DFT results

compound, space group, system, functional, remark, result
CaLaCuGa (110), F-43m, d_slab = 5.1 Å, DFT-LDA, doubtful: it includes the strain energy of another functional's geometry, surface energy 0.83 J/m2
ordered K3OCl0.5Br0.5, Cmmm, "neutral Li interstitial (Li_i), pure-element reservoirs, 30-atom supercell", DFT (PBEsol), -, defect formation energy 0.41 eV
TaPd2Zn (110), P4/mmm, d_slab = 8.0 Å, HSE06 hybrid DFT, -, density of states within about 0.2 eV of the Fermi level 0.451 states/eV per atom
zinc-blende ZnS, F-43m, "Mo-for-Zn substitution (Mo_Zn), sublattice concentration 1/16", HSE06 hybrid DFT, -, lattice constant a 5.434 Å; mean distance from the doped site to its 4 nearest neighbours 2.366 Å; change in volume per atom 0.467 %
Sr2Rh4Ga3Sn, P-4m2, "neutral Sn antisite on the Ga site (Sn_Ga) (4-fold site), pure-element reservoirs, 30-atom supercell", r2SCAN meta-GGA, -, defect formation energy 0.16 eV
IrF4, Fdd2, -, HISS, -, net moment 0.20 μB/atom
LuCu6O8, Fm-3m, -, HSE06 hybrid DFT, -, bulk modulus 143 GPa
VWMo2Si8 (010), Cmm2, d_slab = 3.9 Å, r2SCAN meta-GGA, -, surface energy 2.44 J/m2
ordered MoS0.5TeSe0.5, Pm, -, r²SCAN-L, doubtful: it includes the strain energy of another functional's geometry, energy of formation -0.55 eV/atom
ordered InSn0.5Ge0.5Te2, P2/m, "neutral Ge vacancy defect (Vac_Ge), pure-element reservoirs, 32-atom supercell", r²SCAN+rVV10+SOC, -, defect formation energy -0.23 eV
ordered Sr1.5Ca0.5Al2O5, P1, -, DFT (PBEsol), -, mean electron mass 0.43 m_e
CaTi2O4, Cmcm, "Ga-for-Ti substitution (Ga_Ti), sublattice concentration 1/12", r²SCAN+SOC, -, substitution energy 3.20 eV
HfZrSe3Te, P-3m1, -, r²SCAN+D3(BJ), -, density of states within about 0.4 eV of the Fermi level 0.185 states/eV per atom
SrNi2Si2, I4/mmm, "(101) surface, 7.5 Å film", r2SCAN meta-GGA, -, computed band gap 0.00 eV
MgCdZnTe3 (010), Imm2, d_slab = 11.2 Å, optB86b-vdW, doubtful: it includes the strain energy of another functional's geometry, surface energy 0.41 J/m2
Sr3GeO, Pnma, -, HSE06 hybrid DFT, -, computed band gap 0.81 eV
CoCrO4 (110), Cmcm, d_slab = 13.4 Å, HSE06 hybrid DFT, doubtful: two programs disagree under PBEsol, largest spin moment on one atom 2.717 μB
CoNiB (010), Fdd2, d_slab = 6.9 Å, HSEsol, -, density of states within about 0.2 eV of the Fermi level 0.442 states/eV per atom
Na3Ba3PBi2 (10-10), P-62m, d_slab = 21.7 Å, r²SCAN+SOC, doubtful: it includes the strain energy of another functional's geometry, surface energy 0.60 J/m2
Mg6CoNiO8, P4/mmm, "neutral O vacancy (next to 5 Mg and 1 Ni), 32-atom cell, from the pure elements", r2SCAN meta-GGA, -, defect formation energy 6.49 eV
BaMgGe (110), P213, d_slab = 5.1 Å, DFT (PBEsol), -, ionization energy 2.59 eV
AsTeS2, P1, "I-for-S substitution (I_S) (site 1 of 4), doped with 12.5% iodine", HSE06+D3(BJ), -, computed widest gap near the Fermi level 0.208 eV; computed gap between filled and empty levels 0.000 eV
Ca2Ni, Cmcm, -, SevenNet-l3i5 (machine-learned potential), -, energy of formation -0.10 eV/atom
Ti3NbAl12, Im-3m, -, r2SCAN meta-GGA, -, volume 15.5 Å³/atom
Ni8Sb (101), I4/mmm, d_slab = 12.9 Å, GAM, -, density of states within about 0.2 eV of the Fermi level 1.520 states/eV per atom; spin polarisation near the Fermi level -66.33 %; largest spin moment on one atom 0.578 μB
ZrPt2S2Se4, P3m1, -, HSE06+D3(BJ), doubtful: it includes the strain energy of another functional's geometry, energy of formation -0.87 eV/atom
Zr4HF3, I-42m, -, DFT-LDA, doubtful: it includes the strain energy of another functional's geometry, energy of mixing from ZrH and ZrF in the P42/mmc structure -78.39 meV/atom
Sc5In2N7, C2/m, "Hf-for-Sc substitution (Hf_Sc) (site 1 of 3), sublattice concentration 1/10", r2SCAN meta-GGA, -, computed widest gap near the Fermi level 1.273 eV; computed gap between filled and empty levels 0.000 eV
In5GaAs4Sb2, Pmm2, "neutral In vacancy defect (Vac_In) (site 1 of 5), pure-element reservoirs, 24-atom supercell", r2SCAN meta-GGA, -, defect formation energy 3.87 eV
AsP3, R3m, "neutral P vacancy defect (Vac_P) (site 3 of 3), 64-atom supercell, As-rich conditions", HSE06+D3(BJ), doubtful: it includes the strain energy of another functional's geometry, defect formation energy 1.73 eV
TlCrVI6 (11-20), P312, d_slab = 7.1 Å, PBEsol+DMFT, -, largest lasting moment of a d shell in the paramagnet 4.059 μB; largest instantaneous moment of a d shell 4.143 μB
Rb2Te5, C2/m, "(110) surface, 13.5 Å film", sX-LDA, -, computed band gap 1.11 eV